Calculated properties

LaAg2Si2 (P4/nmm, #129) | r2SCAN meta-GGA | electrons per atom (filled shells, Si 3p) 3.1 | band centre from the Fermi level (filled shells, Si 3p) -2.96 eV